Formula, Case, Theory, Remark, Result
amorphous InGaZnO4 (cooled at 270 K/ps), "O atom (bonded to 1 In and 2 Ga; to 2 In and 2 Ga without the defect; 3.88 Å from the defect) at an O vacancy holding one H (charge -1; as H on metal; the missing O was bonded to 1 In, 1 Ga and 2 Zn; nearest metals Ga at 1.9 Å, Zn at 2.4 Å, Zn at 2.5 Å, In at 2.9 Å and Ga at 3.4 Å)", r2SCAN, "such values missed their lab check; a learned potential made the glass; it may ionize in a larger cell; metals trap two of the electrons, and in HSE06 such forms are almost never as stable as charge +1", ¹⁷O quadrupole coupling constant (C_Q) 4.59 MHz; quadrupolar asymmetry 0.10
amorphous In-Ga-Zn oxide (In:Ga:Zn = 4:2:3), "O atom (bonded to 4 In; 3.04 Å from the defect) at an O vacancy holding one H (charge -1; as H on metal; the missing O was bonded to 1 In, 1 Ga and 1 Zn; nearest metals Ga at 1.4 Å, In at 1.8 Å, Zn at 2.2 Å, In at 3.2 Å and Zn at 3.3 Å)", HSE06 on r2SCAN geometries, "such values missed their lab check; a learned potential made the glass; it may ionize in a larger cell; metals trap two of the electrons, and in HSE06 such forms are almost never as stable as charge +1", ¹⁷O quadrupole coupling constant (C_Q) -2.84 MHz